compound	space group	case	observed	theory	remark	largest spin moment on one atom [μB]
Cr₂S₃	R3̄, rhombohedral	neutral boron at an interstitial site (Bᵢ), 30-atom cell	-	SCAN	-	2.928
BaZrO3	I4/mcm	N substituting for O (6-fold site), 16.7% N	-	r²SCAN	doubtful	0.586
fluorite EuF₂	-	(111) face, 10.0 Å film	-	GGA-PBEsol	-	6.663
AlGaInN₃	Cm, monoclinic	cadmium-on-indium substitution (CdIn) (site 2 of 2), 1 in 6	-	GGA-PBE	-	0.159
CrLiF₄	P2/m, monoclinic	-	-	GGA-PBE	-	3.009
CuNa₂F₄	P2₁/c, monoclinic	(010) face, 9.2 Å film	-	GGA-PBEsol	-	0.692
WS₂	-	vanadium-on-tungsten substitution in a sheet, 8.33% V	-	HSE	-	0.327
ordered Ge₀.₅Si₂.₅N₄	Pm, monoclinic	neutral silicon vacancy (VSi) (site 4 of 5), 28-atom cell	-	GGA-PBE	doubtful	0.335
CoBaF₄	Cmc2₁, orthorhombic	-	ordered moment = 3.4 μB (for Co, 4.7 K)	GGA-PBE	-	2.698
MnNa₂Cl₄	Pbam, orthorhombic	(010) face, 11.8 Å film	-	BLYP	-	4.471
Na₂SeO₄	Fddd, orthorhombic	neutral selenium vacancy (VSe), 28-atom cell	-	r²SCAN	doubtful	1.280
rhombohedral CrCl₃	R3̄, rhombohedral	2D sheet, 2 layers	-	LDA (VWN)+U	-	2.913